Crystal  Case  Functional  Remark  Result
scission of surface-bound Al(CH3)Br into surface-bound AlBr and CH3 on Mo(110)  -  harmonic transition-state theory on r²SCAN+rVV10//rev-vdW-DF2  the same calculation in rev-vdW-DF2 missed its lab check on barriers; the barrier may be far too high, as the path may not begin at the reactant's lowest pose; no saddle, as the path falls straight to the products  log10 of the backward rate constant in s⁻¹ (300 °C, per site at unit coverages) 7.1
polar Pca2₁ phase of Hf0.5Zr0.5O2 with 6.25 cat.% Ba and compensating vacancies on 3.12% of O sites  coherently strained (111) film, -2% biaxial, disorder represented by one Hf15Zr15Ba2O62 quasirandom cell, single ferroelectric domain, 1-axis long, 3-axis parallel to the fluorite-referenced polarization  LDA  not checked against measurements  piezoelectric constant e33 -2.71 C/m²; piezoelectric constant e31 -1.20 C/m²; piezoelectric constant e32 -2.39 C/m²; piezoelectric constant e15 -0.22 C/m²; piezoelectric constant e24 0.55 C/m²
gas-phase dissociative ionization e⁻ + TiCpF → TiCp + F⁺ + 2 e⁻  -  B2GP-PLYP-D3(BJ)//ωB97X-D3(BJ)  not checked against measurements; a ground state's spin is unsure  thermochemical threshold energy at 0 K 24.11 eV
Ruddlesden-Popper Ba3Ti2O7  (001) film at 0% biaxial strain, space group Fmm2, the ideal Ruddlesden-Popper cell's axes a ≤ b  PBEsol  the same calculation in PBEsol on the r2SCAN+rVV10 structure missed its lab check  optical permittivity along a 5.53; optical permittivity along b 5.53; optical permittivity along c 5.42
clean tungsten (110) surface  (diisopropylamino)silane adsorbed on a full inhibitor layer of aniline (bound by aniline → C6H6N* + ½ H2; 2.0 per nm²), less one molecule per cell,, 1.48 nm² supercell, gas pressure 10 Pa  transition-state theory on r²SCAN+rVV10  not checked against measurements; with estimated vibrations  log10 of the equilibrium fractional coverage by the intact molecule, ignoring reactions (250 °C) 0.0
the gas-phase dissociative electron attachment e⁻ + V(SiH3)Cl3 → VCl3 + SiH3⁻  -  r²SCAN-D4//ωB97X-D3(BJ)  not checked against measurements  thermochemical threshold energy at 0 K 0.23 eV
polar orthorhombic (Pca21) HfO2 with Lu on 6.25% of the cation sites and Nb on 6.25% of the cation sites  stress-free, one quasi-random Hf28Lu2Nb2O64 cell, uniform polarization reversal through the tetragonal structure  HSE06 on r²SCAN+rVV10 geometries  -  theoretical band gap (at the transition state) 4.83 eV
surface dissociation step SiH3I* + * → SiH2I* + H* on Si/Ti-terminated Ti5Si3(0001)  -  harmonic transition-state theory on rev-vdW-DF2  this method missed its lab check on barriers; the program warned about an electronic state; the barrier may be too low, as DFT didn't follow the whole path; it probably has a faster way to split  log10 of the backward rate constant in s⁻¹ (300 °C, per site at unit coverages) 0.8; log10 of the reaction probability per collision from the gas (300 °C) 0.0
amorphous SiO2 (low density)  one H2O molecule, most favorable site in one cell, center to nearest glass atom 3.02 Å before insertion, shortest contact after insertion 2.21 Å for H–O, no thermal motion  r²SCAN+rVV10  the glass is a bond-switching model  Bader charge of the molecule 0.00 e; longest bond length in the molecule 0.969 Å; largest displacement of an atom of the glass 0.11 Å; strain energy of the glass 0.03 eV
Cl_Si in TaSi2(10-12) (Si termination, depth 4.2 Å)  -  rev-vdW-DF2  -  height of Cl above the clean surface's top atoms -4.16 Å; displacement of Cl from the lattice site 0.08 Å; distance from Cl to the nearest Ta 2.50 Å; distance from Cl to the nearest Si 2.73 Å; Bader charge of Cl -0.76 e; largest displacement of a host atom 0.23 Å
free-standing (111) slab of polar orthorhombic (Pca21) Hf0.5Zr0.5O2 with 5 cation layers  polar axis c, Hf and Zr in alternate planes, with 1 × (O²⁻ added on the positive face and O²⁻ taken off on the negative face) per 45 Å² cell  r²SCAN on r²SCAN+rVV10 geometries  not checked against measurements; includes the effect of the field from its faces' net charge; it may have no barrier to the lower form; only metastable  excess energy per surface area (mean of both faces, relative to the crystal) 1.646 J/m²; energy relative to the bulk monoclinic (P21/c) phase 521.0 meV per cation; energy change from the bare film (per pair of charges put on the faces, negative if favorable) 1.317 eV
aqueous conversion of [In(C4H5NO4)(H2O)4]⁺ (capped octahedral, singlet, ligand bound by 1 amine N and 2 carboxyl O) to [In(C4H5NO4)(H2O)3]⁺ (octahedral, singlet, ligand bound by 1 amine N and 2 carboxyl O)  balanced by liquid water; ligand, in any protonation state: iminodiacetate  ωB97M-V/SMD//B3LYP-D4 with 12 explicit outer waters and a learned potential's vibrations  not checked against measurements; unsure by about 10 kJ/mol  standard Gibbs energy change at 25 °C 13.0 kJ/mol
Al(CH3)3* + RuOF4* → Al(CH3)3F* + RuOF3* on Ru(0001)  -  RPBE//rev-vdW-DF2  this method puts whole depositions too far uphill; a bond is so stretched that an adsorbate may be little more than its pieces; a pose with a barely broken bond is lower  reaction energy (each species adsorbed separately) -2.03 eV
gas-phase dissociative ionization e⁻ + Mo(NtBu)2(NMe2)2 → Mo(NtBu)2(NMe2) + NMe2⁺ + 2 e⁻  -  ωB97M-V//ωB97X-D3(BJ)  not checked against measurements; a ground state's spin is unsure; the ion is taken intact, though it has a lower isomer  thermochemical threshold energy at 0 K 11.92 eV
SiO2/Si0.75Ge0.25(001) strained to Si  Si atom (bonded to 3 Si at 2.36 to 2.62 Å and 1 Ge at 2.41 Å; 2.2 Å from the defect's centre; 3.3 Å into the Si0.75Ge0.25 from the interface) at a Si vacancy (charge -2; 4.8 Å into the Si0.75Ge0.25 from the interface) in a stack  HSE06 ΔSCF  atoms' shifts narrowly missed their lab check; one small model of the interface; the alloy is an ordered stand-in; the frozen core made Si's shifts 12% too large in test molecules  core-level Si 2p binding-energy shift (relative to the mean line inside the Si0.75Ge0.25 without the defect) -0.99 eV
otherwise H-covered Si(111)  band of the Si-H stretch of SiH bonded to three Si (3 modes per cell) at the reacting site after the step SiH2Cl2(g) → SiHCl2* + H* (at two neighbouring top atoms (bare Si and bare Si)), 1.2 nm² cell  PBEsol  the product may have lower forms  harmonic wavenumber (intensity-weighted mean) 2107 cm-1